DFT results

Calculations on La2Ir [Cmc2_1] with r2SCAN yield an enthalpy of formation of -0.64 eV per atom.
Calculations on AgAl2O2(PO4) [C2/c] with r2SCAN yield an avg. Bader vol. (Ag) of 19.7 Å^3, an avg. Bader vol. (Al) of 3.4 Å^3, an avg. Bader vol. (P) of 2.7 Å^3 and an avg. Bader vol. (O) of 15.0 Å^3.
Calculations on ZrPt6In [P4/mmm] with r2SCAN yield a Drude plasma frequency of 3.59 eV, an rms band velocity at the Fermi level of 4.06 ×10⁵ m/s, a figure of merit ρ0λ of 17.6 ×10⁻¹⁶ Ω m², a smallest principal plasma frequency of 3.48 eV, a maximum plasma frequency of 3.65 eV and a ρλ product along the best axis of 17.5 ×10⁻¹⁶ Ω m².
Calculations on Ca2CoRh4B4 [Fmmm] with r2SCAN yield an ε2 at 3 eV excluding the intraband (Drude) term of 11 and an ε2 at 5 eV excluding the intraband (Drude) term of 7.2.